Simulation summary

NiRhAl2 [Fm-3m] / DFT-PBEsol / volume: 12.6 Å³ per atom
S1 Se3 Si2 [P2<sub>1</sub>, monoclinic] / r²SCAN+rVV10 / energy of formation: -0.56 eV per atom